YAgSb2 [P4/nmm], r2SCAN structure by r2SCAN + Boltzmann transport with a constant mean free path (remark: this method missed its lab check; may not be converged; the bands' parts of the mean Hall coefficient nearly cancel, so unequal scattering could change even its sign; so anisotropic that a polycrystal's value can lie far from the mean) → apparent carrier concentration from the magnitude of the mean Hall coefficient at 295 K 2.79 ×10²² cm⁻³, Hall mobility μ_H at 295 K per nanometer of mean free path 0.920 cm2/V·s
low-density a-InGaZnO4 (ρ = 5.53 g/cm³), O atom (neighbours Zn at 1.92 Å (which has 4 O), Zn at 1.96 Å (4 O), Zn at 2.01 Å (4 O), Ga at 2.08 Å (5 O)), melt-quench model no. 6, without defects by LAK ΔSCF on r2SCAN geometries (remark: not checked against measurements; a learned potential made the glass) → E_B(O 1s) − ⟨E_B(O 1s, defect-free film)⟩ -0.06 eV
amorphous mixed oxide of indium, gallium and zinc in the atomic proportions 1:3:2, O atom (bonded to 1 Ga and 2 Zn at 1.85 to 1.93 Å), melt-quench model no. 2, without defects by r2SCAN with semicore states (remark: such values missed their lab check; a learned potential made the glass) → electric quadrupole coupling constant C_Q of the O-17 nucleus 4.13 MHz
Al(CH3)2Cl + TiF4 → Al(CH3)2ClF + TiF3 reaction with all species adsorbed on Al-terminated Al3Ti(110) by harmonic transition-state theory on rev-vdW-DF2 (remark: this method missed its lab check on barriers; an adsorbate has partly split; only an estimate, as no saddle converged) → log₁₀(k_1/s⁻¹), forward step, per site with θ = 1 for each adsorbed reactant, T = 200 °C 0.9, log₁₀(k_1/s⁻¹), forward step, per site with θ = 1 for each adsorbed reactant, T = 300 °C 2.8, log₁₀(k_1/s⁻¹), forward step, per site with θ = 1 for each adsorbed reactant, T = 400 °C 4.2